DFT results

[RPBE//rev-vdW-DF2] reaction MoO(C2H5)Cl3* + H* → MoOCl3* + C2H6* on the Mo(110) surface (remark: this method puts whole depositions too far uphill): reaction energy (each species adsorbed separately) = -0.57 eV
[r2SCAN+rVV10] Si(111), with one H on each top Si atom, etch step (*Si)SiH3 + H(g) → *Si• + SiH4(g) (H• breaking the last Si-Si back bond; once the site has reacted with 2 H2), 1.15 nm² cell (remark: not checked against measurements): reaction energy (from the separated reactants to the separated products) = -1.75 eV
[rev-vdW-DF2] the reaction SiCl2CH2CHCH2* → CH2CHCH2* + SiCl2* on Co/Si-terminated CoSi(100) (remark: not checked against measurements): reaction energy (each species adsorbed separately) = 0.32 eV
[r2SCAN+rVV10//rev-vdW-DF2] reaction Mo((CH3)3CNH)(NH3)* → Mo((CH3)3CN)(NH3)* + H* on Mo/N-terminated β-Mo2N(001) (remark: this method puts whole depositions too far uphill): reaction energy (each species adsorbed separately) = -0.22 eV
[r2SCAN+rVV10//rev-vdW-DF2] surface reaction CH3NCH2* → CH3NCH* + H* on the Ni-terminated δ-Ni2Si(100) surface (axes b < a < c) (remark: not checked against measurements): reaction energy (each species adsorbed separately) = -0.08 eV
[ωB97M-V//r2SCAN+rVV10] OH-terminated amorphous SiO2 (4.1 OH nm⁻²), reaction C4H7O2* + H* → C3H8 + CO2* at a full inhibitor layer of butanoic acid (bound by nPrCOOH + OH* → C4H7O2* + H2O; 3.4 per nm²), 1.45 nm² surface unit cell (remark: r2SCAN+rVV10 missed its lab check on layers' densities and losses; one patch of a glass that a learned potential made; the slab has a lower form): reaction energy (to the separated products) = 1.94 eV
[optB88-vdW//r2SCAN+rVV10] TiN(100) (clean surface), reaction [C4H9S]* + Ru(chd)(CO)3 → [C4H9S]Ru(chd)(CO)2* + CO (Ru(chd)(CO)3 = tricarbonyl(1,3-cyclohexadiene)ruthenium) at a full inhibitor layer of butanethiol (bound by BuSH → C4H9S* + ½ H2; 5.6 per nm²), less one molecule per cell,, 1.78 nm² surface unit cell (remark: not checked against measurements; other bonds change too; the reference layer relaxed to a lower form): reaction energy (from the separated reactants to the adsorbed products) = 0.98 eV, reaction energy (from the separated reactants to the separated products) = 1.01 eV
[r2SCAN+rVV10//rev-vdW-DF2] reaction Ni(CH2CHCH2)(Cp)* → Ni(CH2CHCH)(Cp)* + H* on Al/Ni-terminated NiAl(110) (remark: this method puts whole depositions too far uphill): reaction energy (each species adsorbed separately) = -1.22 eV
[rev-vdW-DF2] surface reaction SiF* + H* → HF* + Si* on the Ni/Si-terminated NiSi(111) surface (remark: not checked against measurements): reaction energy (each species adsorbed separately) = 1.73 eV
[optB88-vdW//r2SCAN+rVV10] OH-terminated amorphous Al2O3 (7.2 OH nm⁻²), reaction O-[C6H15Si]* + MoCl5 → O-MoCl4* + [C6H15Si]Cl at a full inhibitor layer of butyl(dimethylamino)dimethylsilane (bound by SiMe2(nBu)(NMe2) + H* → SiC6H15* + C2H7N; 2.7 per nm²), 1.11 nm² surface unit cell (remark: not checked against measurements; one patch of a glass that a learned potential made; the separated products may be too high; the slab has a lower form): reaction energy (from the separated reactants to the separated products) = 0.05 eV
[optB88-vdW//rev-vdW-DF2] CH2C(CH2)NH2(a) → CH2C(CH2)NH(a) + H(a) on the Cu(111) facet (remark: not checked against measurements): reaction energy (each species adsorbed separately) = 0.66 eV
[rev-vdW-DF2] RhF6(a) → RhF5(a) + F(a) on the Rh(111) facet (remark: this method puts whole depositions too far uphill): reaction energy (each species adsorbed separately) = -1.20 eV
[optB88-vdW//r2SCAN+rVV10] bare Ru(0001) surface, reaction [C6H17N2Si]* + HfCp2Cl2 → Cl* + [C6H17N2Si]Hf(C5H5)2Cl* (HfCp2Cl2 = dichlorobis(cyclopentadienyl)hafnium) at a full inhibitor layer of bis(dimethylamino)dimethylsilane (bound by SiMe2(NMe2)2 → SiC6H17N2* + ½ H2; 1.9 per nm²), 1.57 nm² surface unit cell (remark: not checked against measurements): reaction energy (from the separated reactants to the adsorbed products) = 0.18 eV
[HSE06-D3(BJ)//r2SCAN+rVV10] clean Si(001)-(2×1) surface with Ge as the topmost atomic layer, reaction P (adatom) + Ge (top layer) → P (top layer) + Ge (adatom) (an adatom's exchange into the top layer), surface cell area 2.36 nm² (remark: not checked against measurements): reaction energy = -0.20 eV
[optB88-vdW//r2SCAN+rVV10] OH-covered Cu2O(100) (5.6 bridging OH per nm²), a model for native Cu oxide, reaction CoCp(CO)2 → Co(C5H5)(CO)* + CO (CoCp(CO)2 = dicarbonyl(cyclopentadienyl)cobalt), 1.43 nm² surface unit cell (remark: not checked against measurements; a structure isn't fully relaxed): reaction energy (from the separated reactants to the adsorbed products) = 0.37 eV, reaction energy (from the separated reactants to the separated products) = 0.94 eV, desorption energy of the gaseous product = 0.57 eV
[r2SCAN+rVV10] fluorinated monoclinic ZrO2(-111), with 18.0 F per nm², etch step *ZrF4 + HF(g) → *ZrF4-F + H (on 1 O) (HF splitting its H-F bond), at a site with one Zr that starts bonded to O at 1.97, O at 1.99, O at 2.24, F at 2.02, F at 2.07, F at 2.16 and F at 2.36 Å, 1.33 nm² cell (remark: not checked against measurements; the product is barely a minimum; the surface is metastable, as it has a lower form): reaction energy (from the separated reactants to the product) = 0.35 eV
[r2SCAN+rVV10] otherwise clean Si(001)-2×1, with one Ge atom in the nearest like top site that isn't bonded to the site, reaction H* + H* → H2(g) (recombinative desorption) at the two atoms of one dimer (Si-H and Si-H), 2.36 nm² cell (remark: not checked against measurements): reaction energy (to the separated products) = 2.07 eV, reaction energy (to the adsorbed products, before desorption) = 2.01 eV, desorption energy of the gaseous product = 0.06 eV
[optB88-vdW//rev-vdW-DF2] CH3C(O)2CHC(CH3)O* → acac* + O* on the Ir(111) surface, acac: acetylacetonate (remark: not checked against measurements): reaction energy (each species adsorbed separately) = -0.14 eV
[r2SCAN+rVV10] bare W(110) surface, reaction WCl5 → WCl4* + Cl* at a full inhibitor layer of bis(dimethylamino)dimethylsilane (bound by SiMe2(NMe2)2 → SiC4H12N* + C2H6N*; 1.3 per nm²), less one molecule per cell,, 1.48 nm² surface unit cell (remark: not checked against measurements; other bonds change too): reaction energy (from the separated reactants to the adsorbed products) = -7.48 eV
[HSE06-D3(BJ)//r2SCAN+rVV10] Ge(100)-(2×1) surface with every surface dimer terminated by one Cl per atom, etch step (*Ge)2GeCl2 → the surface without it + GeCl2(g) (GeCl2 leaving; once the site has reacted with 1 Cl2), surface unit cell of 1.28 nm² (remark: r2SCAN+rVV10 missed its lab check on desorption; includes the strain of a crowded layer): reaction energy (to the separated products) = 1.18 eV, desorption energy of the gaseous product = 0.46 eV
[optB88-vdW//rev-vdW-DF2] reaction AlH2(Cp)* → AlH2* + (Cp)* on Al-terminated RuAl(100) (remark: this method puts whole depositions too far uphill): reaction energy (each species adsorbed separately) = 0.17 eV
[optB88-vdW//rev-vdW-DF2] conversion of Rh(CH3CH(CH2)CH3)(PF3)2 + H to Rh(PF3)2 + CH3CH(CH3)CH3 (all species adsorbed) on the Al/Rh termination of RhAl(110) (remark: this method puts whole depositions too far uphill): reaction energy (each species adsorbed separately) = -0.92 eV
[RPBE//r2SCAN+rVV10] otherwise clean Si0.25Ge0.75(001)(2×1) of an unrelaxed epilayer lattice-locked to silicon, −3.0% biaxial strain, reaction H* + H* → H2(g) (recombinative desorption) at the two atoms of one dimer (Si-H and Si-H), surface cell area 2.36 nm² (remark: not checked against measurements; one random arrangement of the alloy): reaction energy (to the separated products) = 1.51 eV, reaction energy (to the adsorbed products, before desorption) = 1.52 eV, desorption energy of the gaseous product = -0.01 eV
[r2SCAN+rVV10] hydrogenated amorphous silicon carbonitride (SiCN:H) with 39% H (modelled as Si36N22C28H54), reaction Si-N + HCl → Si-Cl + H-N of one molecule with one Si-N bond, at one 1.77 Å bond picked as typical, with the attacked Si bonded to 3 N and 1 C, and the leaving N to 3 Si at angles of 118° and 122° to the bond (remark: this method missed its lab check on reaction energies; the glass is a bond-switching model): reaction energy (from the free gas and the empty glass, negative if favourable) = -0.79 eV
[rev-vdW-DF2//r2SCAN+rVV10] amorphous Si3N4 with 4.3 NH2 and 4.3 NH per nm², reaction N-H* + MoOF4 → N-MoOF3* + HF, 1.16 nm² cell (remark: not checked against measurements; its edge-sharing tetrahedra may be unusually reactive; one patch of a glass that a learned potential made; the slab has a lower form): reaction energy (from the separated reactants to the adsorbed products) = -0.85 eV, reaction energy (from the separated reactants to the separated products) = -0.32 eV, reaction energy (from the separated reactants to the separated products, with the surface annealed) = -0.50 eV, desorption energy of the gaseous product = 0.54 eV
[rev-vdW-DF2 on r2SCAN+rVV10 geometries] amorphous Hf2Si2O5N2, reaction Hf-O + H2O → Hf-OH + H-O of one molecule with one Hf-O bond, at one 2.11 Å bond picked as typical, with the attacked Hf bonded to 4 O and 2 N, and the leaving O to 1 Si and 2 Hf at angles of 97° and 100° to the bond (remark: the same calculation in r2SCAN+rVV10 missed its lab check on reaction energies; a learned potential made the glass; other bonds change too; the search is unsure in glasses with a metal; the attacked bond doesn't fully break): reaction energy (from the free gas and the empty glass, negative if favourable) = 0.16 eV
[r2SCAN+rVV10//rev-vdW-DF2] Nb(CH3)2* → Nb(CH2)(CH3)* + H* on the Si-terminated NbSi2(10-12) surface (remark: this method puts whole depositions too far uphill; a bond is so stretched that an adsorbate may be little more than its pieces): reaction energy (each species adsorbed separately) = -0.40 eV
[HSE06-D3(BJ)//r2SCAN+rVV10] OH-terminated amorphous TiO2 (4.1 OH nm⁻²), reaction Ru(tmm)(CO)3 → Ru(tmm)(CO)2* + CO (Ru(tmm)(CO)3 = tricarbonyl(trimethylenemethane)ruthenium) at a full inhibitor layer of acetylacetone (enol) (bound by Hacac + OH* → C5H7O2* + H2O; 2.0 per nm²), less one molecule per cell,, 1.46 nm² surface unit cell (remark: not checked against measurements; one patch of a glass that a learned potential made): reaction energy (from the separated reactants to the adsorbed products) = 0.27 eV, reaction energy (from the separated reactants to the separated products) = 0.58 eV
[optB88-vdW//r2SCAN+rVV10] aminated (001) facet of monoclinic HfO2 with bridge sites occupied by NH2 at 3.8 groups/nm² and OH at 3.8 groups/nm², reaction BuSH → SBu* + H* (by S-H scission; BuSH = butanethiol), 1.06 nm² surface unit cell (remark: not checked against measurements; the slab has a lower form): reaction energy (from the separated reactants to the adsorbed products, with the surface annealed) = -0.71 eV
[rev-vdW-DF2//r2SCAN+rVV10] amorphous WO3 with 4.1 OH per nm² (a model of tungsten's native oxide), reaction O-H* + Ru(tmm)(CO)3 → O-Ru(CO)3(tmm·H)* (Ru(tmm)(CO)3 = tricarbonyl(trimethylenemethane)ruthenium) at a full inhibitor layer of butylphosphonic acid (bound by BuPO3H2 + OH* → PC4H10O3* + H2O; 1.4 per nm²), less one molecule per cell,, 1.46 nm² cell (remark: not checked against measurements; one patch of a glass that a learned potential made): reaction energy (from the separated reactants to the adsorbed products) = -1.10 eV
[r2SCAN+rVV10//rev-vdW-DF2] reaction CH3C(O)O* + O* → CH2C(O)O* + OH* on the Ni(111) surface (remark: not checked against measurements): reaction energy (each species adsorbed separately) = 0.49 eV
[rev-vdW-DF2] reaction Al(C2H5)(acac)* → Al(acac)* + C2H5* on Al-terminated θ-CuAl2(001), acac: acetylacetonate (remark: this method puts whole depositions too far uphill; the surface itself rearranges): reaction energy (each species adsorbed separately) = 0.72 eV